Calculated properties

We ran r²SCAN-D4//ωB97X-D3(BJ) on the gas-phase dissociative ionization e⁻ + CoCp(PH3) → Co(PH3)⁺ + Cp + 2 e⁻ (remark: not checked against measurements) and found that its 0 K thermochemical threshold energy is 10.06 eV. We ran B2GP-PLYP-D3(BJ)//ωB97X-D3(BJ) on the gas-phase dissociative ionization e⁻ + GaMe(O2CH) → Ga(O2CH) + CH3⁺ + 2 e⁻ (remark: not checked against measurements) and found that its 0 K thermochemical threshold energy is 10.79 eV. When the gas-phase dissociative electron attachment e⁻ + c-C5HF7 → C5HF6 (SMILES F[C]1C(F)=CC(F)(F)C1(F)F) + F⁻ (parent molecule: 1,3,3,4,4,5,5-heptafluorocyclopentene) is calculated with ωB97M-V//ωB97X-D3(BJ) (remark: not checked against measurements), the 0 K thermochemical threshold energy is 1.16 eV. We ran ωB97M-V//ωB97X-D3(BJ) on the gas-phase dissociative electron attachment e⁻ + Hthd → (CH3)3CC(O)CHC(OH)C(CH2)(CH3)2⁻ (rearranged) + H (parent molecule: 2,2,6,6-tetramethyl-3,5-heptanedione (enol)) (remark: not checked against measurements) and found that its 0 K thermochemical threshold energy is 1.53 eV.